Calculated properties

## decomposition step of surface-bound cyclic CH(O)CH2CH2CHCHCH2CH2CH to cyclic CCH(O)CH2CH2CHCHCH2CH2 plus adsorbed H on Ir(111)
harmonic transition-state theory on optB88-vdW//rev-vdW-DF2 results
remark: the same calculation in rev-vdW-DF2 missed its lab check on barriers
decadic logarithm of the forward rate coefficient in s⁻¹ at 200 °C: 11.1
decadic logarithm of the forward rate coefficient in s⁻¹ at 300 °C: 11.5
decadic logarithm of the forward rate coefficient in s⁻¹ at 400 °C: 11.8
log₁₀(k_−1/s⁻¹), reverse step, per site with θ = 1 for each reacting adsorbate, T = 300 °C: 7.0

## a-Ta2O5 functionalized with OH at 4.7 groups/nm², Hf atom (in Cl2HHfO; bonded to O and 2 Cl, and to 3 O of the surface) of the adsorbed product of the step O-HfCl3* + H2O → O-HfCl2(OH)* + HCl (earlier: HfCl4 binds at O-H and loses Cl as HCl), at a coverage of 0.79/nm²
HSE06 ΔSCF on r2SCAN+rVV10 geometries results
remark: its lab check passed, but had no case like this; one small patch, and a learned potential made the glass; the surface is metastable, as it has a lower form; its calibration, in a metal, may not carry over; the product may have lower forms; less sure for a transition metal in a compound
Hf 4f7/2 core-level binding energy (CLBE, from the surface's pre-adsorption vacuum level, aligned to one measured peak): 21.74 eV

## V_O defect in amorphous In-Ga-Zn oxide, In/Ga/Zn = 1/2/1, sample #1, 171 atoms
HISS results
remark: a learned potential made the glass; not checked against measurements
thermodynamic (+2/0) level measured downwards from the conduction band minimum, with the site optimized separately for each charge state: 0.14 eV

## RhSi (Pnma, no. 62), nitrogen at an interstitial site (N_i)
DFT (PBEsol) results
remark: not checked against measurements
ΔEf relative to the most stable N site (Rh-rich limit set by E_f = 0 for a native defect): 0.44 eV
ΔEf relative to the most stable N site (Si-rich limit set by E_f = 0 for a native defect): 1.44 eV
E_f − E_f,min for N sites at mid-range chemical potentials: 0.00 eV

## one Fe atom on free-standing pristine monolayer 1H-MoS2
RPBE on r2SCAN+rVV10 geometries results
remark: not checked against measurements
penetration barrier through the sheet from the landing site: 2.48 eV

## amorphous Ga-Zn oxide (Ga:Zn = 2:1), O atom (neighbours Ga at 1.91 Å (which has 4 O), Ga at 1.94 Å (4 O), Ga at 1.96 Å (4 O); 2.22 Å from the defect) at an O vacancy (charge +1; the missing O was bonded to 3 Ga; nearest metals Ga at 1.6 Å, Ga at 1.8 Å, Ga at 1.9 Å, Ga at 3.3 Å and Zn at 3.5 Å)
LAK on r2SCAN geometries results
remark: not checked against measurements; a learned potential made the glass; it may ionize in a larger cell; this form is never the stable one in HSE06
Fermi contact coupling A_iso of ¹⁷O: -120 MHz
smallest-magnitude principal value of the ¹⁷O hyperfine tensor: -111 MHz
intermediate-magnitude principal component of the oxygen-17 hyperfine interaction: -112 MHz
largest-magnitude ¹⁷O A-tensor principal component: -138 MHz

## amorphous InGaZnO4 of low density (5.24 g/cm³), In atom (bonded to 5 O; 3.95 Å from the defect) at interstitial H (charge +1; as a hydroxyl; nearest metals Ga at 2.4 Å, Ga at 2.5 Å, Ga at 2.5 Å, Ga at 2.6 Å and Zn at 2.8 Å)
LAK on r2SCAN geometries results
remark: such values missed their lab check, which had only other elements; a learned potential made the glass
¹¹⁵In quadrupolar coupling constant C_Q: -196 MHz

## solution-phase equilibrium [VOCl(OH)(H2O)3]⁺ ⇄ [VO2Cl(H2O)3] + H⁺ (solvent: water)
PBE0-D3(BJ)/SMD//B3LYP-D4 with no outer waters and a literature proton hydration energy results
remark: the same calculation in ωB97M-V/SMD missed its lab check; the method's mean absolute error on like measurements is 4.1 log units
pKa value at 25 °C: -5.0

## m-ZrO2, zirconium-site rhenium (Re_Zr), total magnetic moment 2 μB for q = -1 and 1 μB for q = -2, metastable configuration at q = -1
HISS results
remark: one charge is never the lowest (negative U); the spin is unsure; a lower electronic state was found; such values missed their lab check
Franck–Condon shift dFC in charge state -1, from the geometry of charge state -2: 1.31 eV
Huang–Rhys S of the final charge state -1 after a vertical transition at the geometry of charge state -2: 42
effective mode energy in charge state -1, one-dimensional -1/-2 configuration coordinate: 27 meV
Franck–Condon shift dFC in charge state -2, from the geometry of charge state -1: 0.96 eV
Huang–Rhys S of the final charge state -2 after a vertical transition at the geometry of charge state -1: 30
effective mode energy in charge state -2, one-dimensional -1/-2 configuration coordinate: 26 meV

## gas-phase reaction SbF2 → SbF + F
CCSD(T)//PBE0-D3(BJ) results
enthalpy of bond dissociation at 298 K: 431.2 kJ/mol

## cubic perovskite SrTiO3, oxygen-site hydrogen (H_O)
DD-RSH-CAM results
remark: this method missed its lab check
(0/+1) CTL above the VBM: 3.94 eV
(0/+1) CTL below the CBM: 0.33 eV

## Cu2O(100) with 5.6 bridging OH per nm² (a model of copper's native oxide), reaction O-H* + Mo(C6H6)2 → O-Mo(C6H6)(C6H6·H)*, 1.43 nm² cell
rev-vdW-DF2//r2SCAN+rVV10 results
remark: not checked against measurements; a structure isn't fully relaxed
reaction energy to the adsorbed products, relative to the separated reactants: 0.09 eV

## β-Ga2O3, oxygen-site tellurium (Te_O), 3-fold Ga-coordinated O site, mean distance 1.91 Å, total magnetic moment 1 μB for q = +1 and 0 μB for q = 0
HSE06 hybrid DFT results
remark: one charge is never the lowest (negative U); such values missed their lab check
emission FWHM at 0 K for electron capture in charge state +1: 0.47 eV

## bilayer of α-In2Se3-type Ga2Se3 (fourfold side down) midway between AbBcA BcCaB and AbBcA CaAbC stacking, site letters run upward through the stack, cations lowercase and anions uppercase
HSE06-D3(BJ) on r2SCAN+rVV10 geometries results
remark: not checked against measurements
Δφ (electrostatic potential in vacuum, above minus below): -2611.0 mV

## gas-phase reaction SnMe3(OiPr) → SnMe3 + OiPr
a collision-limit estimate on ωB97M(2)//PBE0-D3(BJ) results
remark: not checked against measurements
log10 of the upper limit to the high-pressure-limit rate constant (s⁻¹) at 200 °C: -20.3
log10 of the upper limit to the high-pressure-limit rate constant (s⁻¹) at 300 °C: -13.4
log10 of the upper limit to the high-pressure-limit rate constant (s⁻¹) at 400 °C: -8.5

## H-terminated Si(100)-(2×1) (one H per dimer atom), gain peak (mostly the symmetric C-H stretch of CH3 bonded to O) in the infrared difference spectrum (after less before, reacting groups only, field normal to the surface, 20 cm-1 line width) of the step Si-H* + Si(nPr)(OMe)3 → Si-Si(nPr)(OMe)2* + MeOH, cell covering 1.2 square nanometres
r2SCAN+rVV10 results
remark: not checked against measurements; this method's intensities are noisy on Si and Ge, and weak ones by twofold or more; the product may have lower forms
gain in integrated IR intensity per cell, taken as that of one line of matching height: 40 km/mol

## amorphous oxide with a metal composition of In:Ga:Zn = 2:1:1, O atom (bonded to 2 In and 1 Zn; to 2 In and 2 Zn without the defect; 3.50 Å from the defect) at an O vacancy (charge 0; the missing O was bonded to 2 In and 2 Zn; nearest metals Zn at 1.6 Å, In at 1.9 Å, In at 2.2 Å, Zn at 2.4 Å and In at 3.5 Å)
r2SCAN meta-GGA results
remark: such values missed their lab check; a learned potential made the glass
oxygen-17 quadrupolar coupling C_Q: -5.39 MHz
electric field gradient asymmetry parameter: 0.86

## Si–Si bond scission by HF2⁻ in water for the silicon model cluster Si(OH)3–SiH3, no further explicit waters, etchant at 1 mol/L, associative path
PBE0-D3(BJ)/SMD//B3LYP-D4 results
remark: this method missed its lab check; B3LYP-D4 and ωB97M-V disagree, so the saddle may be misplaced; with so few waters the separated reactants lie too high, so the etchant seems too reactive
maximum Gibbs energy rise from the reactants or any minimum to a later transition state at 25 °C: 50.7 kJ/mol
lg(k/s⁻¹) per bond from Eyring theory at 25 °C and c(etchant) = 1 mol/L: 3.9

## clean Cu(111) surface, reaction Hf(NMe2)4 → Hf(NMe2)3* + NMe2* (Hf(NMe2)4 = tetrakis(dimethylamido)hafnium) at a full inhibitor layer of butanethiol (bound by BuSH → C4H9S* + ½ H2; 6.1 per nm²), less one molecule per cell,, 1.48 nm² supercell, gas pressure 10 Pa
transition-state theory on r2SCAN+rVV10 results
remark: not checked against measurements; a surface atom is drawn up, over an unknown barrier; from a constrained structure, not a true saddle; its electronic state is in doubt; the final products' energy is unknown; with estimated vibrations
base-10 logarithm of the per-site net rate in s⁻¹ at 150 °C, assuming no competing reactions: -51.6
base-10 logarithm of the per-site net rate in s⁻¹ at 250 °C, assuming no competing reactions: -42.8
base-10 logarithm of the per-site net rate in s⁻¹ at 350 °C, assuming no competing reactions: -36.8

## bcc Mo(110) / fluorite AuAl2(110) junction, ordered bottom → top, 4:1 lateral supercell, strained ≤2.4%, close-packed directions in parallel
r2SCAN + Landauer transport results
remark: this method missed its lab check on sharp joins of pure metals; an idealized interface
specific resistance: 2.27 fΩ m²
mean electron reflection probability for incidence from the lower Mo: 76.1 %
mean electron reflection probability for incidence from the upper AuAl2: 56.1 %
Landauer conductance divided by cross-sectional area: 0.2917 ×10¹⁵ S/m²

## rutile modification of TiO2, (101) film strained 25% of the way to the lattice of SnO2, space group P1, the ideal rutile cell's axes
DFT (PBEsol) results
remark: not checked against measurements; its symmetry isn't settled
unit cell parameter a: 4.634 Å
b-axis length: 4.637 Å
lattice parameter c: 2.933 Å
V/f.u.: 31.51 Å³
max. cell-angle deviation from 90°: 1.0 deg

## Si–N bond scission by aqueous HF/HCl in the SiN_x model cluster Si(NH2)2(OH)-NHSiH3, with 3 extra water molecules treated explicitly, 1 mol L⁻¹ preassembled etchant, via an associative pathway
PBE0-D3(BJ)/SMD//B3LYP-D4 results
remark: this method missed its lab check; the vibrations don't confirm a saddle
Gibbs free energy of TS2 (Si–O bond formation) relative to the separated reactants at 25 °C: -74.5 kJ/mol

## monoclinic HfO2 (P2_1/c, no. 14), hydrogen at an interstitial site next to hafnium-site indium (H_i–In_Hf), charge 0, C1 symmetry, local vibrational mode: the 2nd highest of 2, a bend or wag of H across its bond to O
r2SCAN meta-GGA results
wave number within the harmonic approximation: 939 cm⁻¹
harmonic frequency ω with an O atom 0.97 Å away from the defect's H labeled as ¹⁸O instead of ¹⁶O: 936 cm⁻¹

## Ta(NH3)Cl3*-to-Ta(HCl)(NH2)Cl2* step on an ε-TaN(10-11) slab terminated by N atoms
harmonic transition-state theory on optB88-vdW//rev-vdW-DF2 results
remark: the same calculation in rev-vdW-DF2 missed its lab check on barriers
decadic logarithm of the forward rate coefficient in s⁻¹ at 200 °C: -9.7
decadic logarithm of the forward rate coefficient in s⁻¹ at 300 °C: -5.9
decadic logarithm of the forward rate coefficient in s⁻¹ at 400 °C: -3.2
log10 of the reverse rate constant in s⁻¹ at 300 °C: 5.4

## t-phase Hf0.5Zr0.5O2 (P42/nmc) doped with 3.12% Ta (cation-site basis) and 1.56% N (anion-site basis), cell and ions relaxed to zero stress, single Zr16Hf15TaO63N SQS cell
r2SCAN meta-GGA results
remark: the same calculation in r2SCAN+rVV10 missed its lab check; functionals disagree widely
mean static relative permittivity at constant strain: 77.6
smallest principal component of the clamped static dielectric tensor: 18.2
middle principal static relative permittivity at fixed strain: 101.9
highest principal static relative permittivity at constant strain: 112.7

## gas-phase SiH2(SH) fragmentation yielding SiH2 and SH
r2SCAN-D4//ωB97X-D3(BJ) results
remark: not checked against measurements
dissociation energy at 0 K: 3.17 eV

## GeCl(OH)4⁻ (aq), trigonal bipyramidal, spin multiplicity 1
B3LYP-D4/C-PCM with no outer waters results
highest ν_harm: 3805 cm⁻¹

## AlF2I(ads) → AlFI(ads) + F(ads) on IrAl(110) with mixed Al/Ir termination
optB88-vdW//rev-vdW-DF2 results
remark: the same calculation in rev-vdW-DF2 missed its lab check; a pose with a barely broken bond is lower
barrier height from the adsorbed reactant to the transition state: 1.01 eV

## the reaction CH3CHC(O)CHCHCCH* → CH2CHC(O)CHCHCCH* + H* on Mo(110)
harmonic transition-state theory on r2SCAN+rVV10//rev-vdW-DF2 results
remark: the same calculation in rev-vdW-DF2 missed its lab check on barriers
decadic logarithm of the forward rate coefficient in s⁻¹ at 200 °C: 9.1
decadic logarithm of the forward rate coefficient in s⁻¹ at 300 °C: 9.7
decadic logarithm of the forward rate coefficient in s⁻¹ at 400 °C: 10.1
log₁₀(k_−1/s⁻¹), reverse step, per site with θ = 1 for each reacting adsorbate, T = 300 °C: 3.0

## NH2- and NH-covered beta-phase Si3N4(0001) (6.0 and 6.0 per nm², respectively), Si atom (in ClHSi; bonded to H and Cl, and to 2 N of the surface) of the adsorbed product of the step N-H* + N-SiHCl2* → (N)2SiHCl* + HCl (earlier: SiHCl3 binds at N-H and loses Cl as HCl), at a coverage of 0.67/nm²
r2SCAN on r2SCAN+rVV10 geometries results
remark: the product may have lower forms
Q_Bader of Si (ground state): 2.92 e
Si Bader charge (core-hole state, incl. hole charge): 2.50 e
gain in QTAIM electron population of the adsorbate due to the core hole (exaggerates the charge transfer): 0.67

## decomposition of surface-bound C2H4 to 2 surface-bound CH2 fragments on the Ni(111) facet
rev-vdW-DF2 results
remark: not checked against measurements
ΔE of reaction with adsorbates at infinite separation: 0.41 eV

## Ga-substituted Al0.75Sc0.25N in the rocksalt structure (Ga cation-site fraction 16.7%), cell and ions relaxed to zero stress, single Al28Sc12Ga8N48 SQS cell
DFT (PBEsol) results
remark: the same calculation in r2SCAN+rVV10 missed its lab check
energy above the wurtzite phase: 169.2 meV per formula unit